Calculated properties

At the RPBE on rescaled r2SCAN geometries level, a freestanding [100]-oriented nanowire, 1.48 nm in diameter, of Al₂Cu (I4/mcm) (72 atoms per repeat, as Al48Cu24, 300 K, current along the wire) (remark: not checked against measurements; partly reconstructed from the ideal cut) shows a ballistic conductance (Fermi level shifted by -0.1 eV) of 11.2 G₀.

At the ωB97M-V/SMD//B3LYP-D4 level, aqueous-phase Zr–O bond breaking by the HF₂⁻ anion in zirconium silicate modeled by the Zr(OSiH₃)₂(OH)-OSiH₃ cluster (3 further explicit waters, etchant at 1 mol/L, a path on which the metal first binds the new group) (remark: this method missed its lab check; includes the metal's uptake of water; the metal may hold too few waters; forms with a further bridge, which can be much lower, were left out) shows an electronic energy of the reactant complex relative to the separated reactants of -127.4 kJ/mol, an electronic energy of the first transition state relative to the separated reactants (Zr-F forms and Zr-O breaks) of -93.1 kJ/mol, an electronic energy of the first intermediate relative to the separated reactants (with the bond whole and a new group other than water on the metal) of -159.2 kJ/mol, an electronic energy of the second transition state relative to the separated reactants (Zr-F forms and Zr-O breaks) of -130.8 kJ/mol, an electronic energy of the second intermediate relative to the separated reactants (with the bond whole and a new group other than water on the metal) of -192.0 kJ/mol and an electronic energy of the third transition state relative to the separated reactants (H transfer) of -147.4 kJ/mol.

According to r2SCAN-D4/SMD//B3LYP-D4 with no outer waters, the aqueous conversion of [Sn(C6H4O7)(H2O)]²⁻ (distorted seesaw, singlet, ligand bound by 1 alcohol O and 2 carboxyl O) to [Sn(C6H4O7)(H2O)]²⁻ (trigonal pyramidal, singlet, ligand bound by 1 alcohol O and 1 carboxyl O) (ligand, in any protonation state: citrate) (remark: not checked against measurements) has a standard Gibbs energy change at 25 °C of 30.0 kJ/mol.

According to r2SCAN, an O vacancy near the interface of Al2O3 on As-terminated GaAs(001) (1.8 Å into the amorphous Al2O3 from interface 1, the upper As-terminated (001) face of GaAs against Al2O3, at a site bonded to 3 Al) (remark: one site in one model; shallow levels aren't counted) has a stable charge across the gap of GaAs of 0.00 e.

At the r2SCAN+rVV10 level, Pd ad-cluster of 6 atoms on a freestanding MoS₂ sheet one layer thick, lacking one in 16 of its top S atoms (lowest form found, unreacted with the surface) (remark: this method missed its lab check; this method wrongly makes the bulk metal magnetic) shows an energy per atom relative to the bulk metal of 1.01 eV.

At the PBEsol ΔSCF on r2SCAN+rVV10 geometries level, a C atom (bonded to 3 H and C; C-C 1.53 Å; one of 3 alike) of intact adsorbed Hf(NEtMe)4 on α-cristobalite-type SiO₂(101) with a surface fluorine concentration of 4.9 × 10¹⁸ atoms m⁻² (coverage 0.61 per nm²) (remark: not checked against measurements) shows a core-level C 1s binding-energy shift (relative to C bonded to 3 H and C in gaseous Hf(NEtMe)4) of 0.51 eV.

At the RPBE//r2SCAN+rVV10 level, the reaction Sn* + 4 F* + C2H6(g) → Sn vacancy + SnF3(C2H5)(g) + HF(g) at a top Sn atom (originally bonded to 5 O and 1 F) on fluorinated rutile SnO2(110), with 9.3 F per nm² (1.29 nm² cell) (remark: r2SCAN+rVV10 missed its lab check on which materials etch; sensitive to the slab's thickness) shows an overall reaction energy per atom removed of 2.95 eV.

At the r2SCAN level, an O atom (bonded to 2 In and 1 Ga; 2.63 Å from the defect) at an O vacancy holding two H (charge +2; as one H on metal and a hydroxyl; the missing O was bonded to 2 In and 2 Ga; nearest metals Ga at 2.0 Å, In at 2.3 Å, Ga at 2.3 Å, In at 3.0 Å and In at 3.3 Å) in amorphous In-Ga-O with In:Ga = 1:1 (remark: not checked against measurements; a learned potential made the glass; without the cell's charged background, about 0.2 eV higher per unit of positive charge; with the core hole its sign may differ) shows an initial-state O 1s binding-energy shift (relative to its element's mean in the defect-free film) of 0.04 eV and an initial-state O 1s binding-energy shift (relative to the same atom without the defect) of 0.25 eV.

According to ωB97M-V//ωB97X-D3(BJ), the homogeneous gas-phase ligand metathesis RuCl₂(CO)₃ + SiH₃N(CH₃)₂ → Ru(N(CH₃)₂)Cl(CO)₃ + SiH₃Cl (remark: not checked against measurements) has a reaction enthalpy at 298 K of 5.3 kJ/mol, a Gibbs energy of reaction at 100 °C and 1 bar of 14.9 kJ/mol, a Gibbs energy of reaction at 200 °C and 1 bar of 17.6 kJ/mol, a Gibbs energy of reaction at 300 °C and 1 bar of 20.4 kJ/mol and a Gibbs energy of reaction at 400 °C and 1 bar of 23.1 kJ/mol.

At the r2SCAN+rVV10 on r2SCAN geometries level, the recoil ejection of S from the surface of initially bare m-HfO₂(1̄11) in which O has been exchanged for S, 3.1 per nm² (kick along the outward normal to the S atom, which has 2 S-Hf bonds to the surface and is outermost, 1.31 nm² cell at 0 K) (remark: not checked against measurements) shows a frozen-atom removal energy (to take neutral S far away with every atom frozen) of 7.30 eV.

At the r2SCAN+rVV10//rev-vdW-DF2 level, the reaction Ta(NH2)Cp(CO)2* → Ta(NH2)Cp(CO)* + CO* on N-terminated ε-TaN(10-11) (remark: the same calculation in rev-vdW-DF2 missed its lab check) shows an activation barrier from the adsorbed reactant of 0.42 eV.

According to r2SCAN, an O atom (bonded to 2 Ga and 1 Zn; 2.82 Å from the defect) at interstitial H (charge -1; as a hydroxyl; nearest metals Ga at 2.2 Å, Zn at 2.4 Å, Zn at 2.5 Å, Ga at 2.5 Å and Zn at 2.6 Å) in amorphous mixed oxide of indium, gallium and zinc in the atomic proportions 1:2:1 (remark: not checked against measurements; a learned potential made the glass; metals trap two of the electrons, and in HSE06 such forms are almost never as stable as charge +1; includes a lasting rearrangement of the glass; without the cell's charged background, about 0.2 eV higher per unit of positive charge; with the core hole its sign may differ) has an initial-state O 1s binding-energy shift (relative to its element's mean in the defect-free film) of -0.22 eV and an initial-state O 1s binding-energy shift (relative to the same atom without the defect) of 0.15 eV.

According to rev-vdW-DF2//r2SCAN+rVV10, the reaction Ga(CH3)3(g) → Ga(CH3)2* + CH3* (dissociative adsorption; Ga(CH3)2 goes to the As atom and CH3 to the In atom) at two bonded surface atoms (bare In and bare As) on clean GaAs(110) (1.35 nm² cell) (remark: not checked against measurements; the adsorbed state is at another site) has an adsorption energy before reaction (negative if bound) of -0.74 eV.

According to DD-PBE0 on HSE06 geometries, a Si–W defect pair (Si_Hf–W_Hf) in ordered Hf₀.₅Zr₀.₅O₂ (Pc) (polar orthorhombic phase, Hf and Zr in alternate (001) planes, charge -1, spin 3/2, about C1 symmetry, nucleus: W with 6 O at 2.06 to 2.18 Å, part of the defect and with the most spin) (remark: transition-metal guests' couplings missed their lab check; much of the isotropic part may be the PAW potential's error; the PAW potential made test molecules' isotropic parts too large; the orbital term is left out, and may be large; the isotropic part lacks core polarization) has an isotropic ¹⁸³W hyperfine coupling a of -138 MHz.

According to HISS, O-site N in anatase TiO₂ (I4₁/amd) (net spin 1 μB at charge +2 and 0 μB at charge +1, in a metastable form at charge +1) (remark: one charge is never the lowest (negative U); it has rearranged away from the named sites; a lower electronic state was found; one vibration describes it poorly; such barriers missed their lab check, and real ones can be far lower) has a classical capture barrier from the configuration-coordinate curves (electron capture at charge +2) of 0.06 eV and a Marcus capture barrier (electron capture at charge +2) of 0.04 eV.

At the r2SCAN level, Al₂Pt (Fm3̄m) (fluorite-type structure, in compression along [111], other stresses relaxed) shows a transverse strain (perpendicular to the load and to [1-10], at 0.8% compressive strain) of 0.3 %, a transverse strain (perpendicular to the load and to [1-10], at 2% compressive strain) of 0.7 %, a transverse strain (perpendicular to the load and to [1-10], at 4% compressive strain) of 1.4 % and a transverse strain (perpendicular to the load and to [1-10], at 6% compressive strain) of 2.1 %.

At the level of a mean-field microkinetic model on optB88-vdW//rev-vdW-DF2 (worse than guessing on published processes), thermal ALD of Ni on Ni(111) from Ni(tmeda)Cl2, then (CH3)2NNH2 (doses: 10 Pa for 2 s then 100 Pa for 10 s, with 5 s purges, tmeda: tetramethylethylenediamine) (remark: this model missed its lab check; the model has no sink for the precursor's carbon, so any that stays limits growth; self-limited growth, with solid C favoured) shows a net Ni growth per cycle (400 °C) of 0.75 atoms/nm².

According to r2SCAN+rVV10, the reaction N2H4(g) → NH2* + NH2* (dissociative adsorption; NH2 goes to the Al atom and NH2 to the N atom) at two top atoms that face each other across a trough (bare Al and bare N) on clean AlN(101̄0) surface (1.23 nm² cell) has a length of the new N-Al bond in the product of 2.11 Å and a length of the new N-N bond in the product of 1.48 Å.

According to harmonic transition-state theory on rev-vdW-DF2, Co(CH₂CHCH₂)(CO)₃(ads) → Co(CO)₃(ads) + CH₂CHCH₂(ads) on CoSi₂(111) (Si termination, Co precoverage 6.1 nm⁻²) (1.49 nm² cell) (remark: this method missed its lab check on clean surfaces' barriers; the barrier may be far too high, as the path may not begin at the reactant's lowest pose; a lower path, on which other bonds change too, may exist; only an estimate, as no saddle converged; may be too fast, as any rise to the separated fragments isn't counted) has a log10 of the reaction probability per collision from the gas (300 °C) of 0.0.

At the r2SCAN ΔSCF on r2SCAN+rVV10 geometries level, a C atom (in C4F5; bonded to 2 F and 2 C) of reacted octafluorocyclobutane (split into C4F5 (on N and Si) and 3 × F (on Si)) on bare β-Si3N4(0001) (coverage 0.67 per nm²) (remark: not checked against measurements; the surface is metastable, as it has a lower form; other products may be lower) shows an initial-state part of the C 1s shift (relative to C bonded to 2 F and 2 C in gaseous C4F8) of 0.54 eV.

At the r2SCAN+rVV10 level, a C atom (bonded to 3 H and C) of intact adsorbed acetic acid on clean Pd(111) (coverage 0.95 per nm²) shows a bond length C-H of 1.09 Å, a bond length C-C of 1.49 Å and a height above the adsorbate-free surface's top heavy atom of 4.6 Å.

At the PBEsol level, sulfur at the coincidence-lattice interface between Ru(0001) and the O-terminated (0001) face of α-quartz SiO₂ (one solute atom per 0.82 nm², matched at 13:4 surface cells, rotated by 13.9°, SiO2 strained by -0.9% and -0.9%) (remark: not checked against measurements; an idealized interface, with no sites tried inside the SiO2) shows a segregation energy from a substitutional site in bulk Ru (negative if bound) (most stable site) of -2.53 eV.

According to r2SCAN, an O atom (bonded to 1 In and 2 Ga; to 2 In and 2 Ga without the defect; 3.88 Å from the defect) at an O vacancy (charge 0; the missing O was bonded to 1 In and 2 Ga; nearest metals In at 1.7 Å, Ga at 1.8 Å, Ga at 2.6 Å, Ga at 3.1 Å and In at 3.8 Å) in amorphous mixed oxide of indium, gallium and zinc in the atomic proportions 3:2:1 (remark: not checked against measurements; a learned potential made the glass; with the core hole its sign may differ) has an initial-state O 1s binding-energy shift (relative to its element's mean in the defect-free film) of 0.31 eV and an initial-state O 1s binding-energy shift (relative to the same atom without the defect) of -0.08 eV.

At the HSE06-D3(BJ)//r2SCAN+rVV10 level, the reaction PH3(g) + Cl* → PH2* + HCl(g) (exchange with a surface group; the molecule's H atom bonds to the surface group's Cl atom, and the rest of the molecule stays on the surface) at a surface In atom on otherwise clean InAs(110) (a neighbouring As bears H, 1.57 nm² cell) (remark: not checked against measurements; no saddle was found; the barrier may be largely the molecule's release from another site) shows an activation barrier (from the adsorbed state) of 1.97 eV.